First-principles data

| formula | space group | case | theory | remark | net magnetic moment μ [μB per atom] |
|---|---|---|---|---|---|
| MnZnO₂ | P3m1 | +1.6% axial strain along [11̄00] at fixed cross-section | PBEsol | not the ground state | 1.24 |
| Fe₂Co₃Ag₃ | P4mm | cell parameters taken from Fe₂Co₃Cu₃ | LDA | - | 1.13 |